Calculated properties

| compound | case | theory | remark | equilibrium trap charge state with E_F at E_v of a-ZrO2 [e] | equilibrium charge state at E_F = E_C in a-ZrO2 [e] |
|---|---|---|---|---|---|
| V_O defect in the interface region of a-ZrO2 on a-Al2O3 | 4.2 Å from interface 1 in a-ZrO2, coordinated by 3 Zr | HISS | one site in one model; shallow levels aren't counted; a nearby site is lower; a lower state of another sort isn't counted; a lower structure may be missing | 2 | -2 |
| an O vacancy near the interface of amorphous ZrO2 on amorphous SiO2 | 5.6 Å into the amorphous ZrO2 from interface 1, at a site bonded to 3 Zr | r2SCAN | one site in one model; shallow levels aren't counted; a lower structure may be missing | 2 | 0.00 |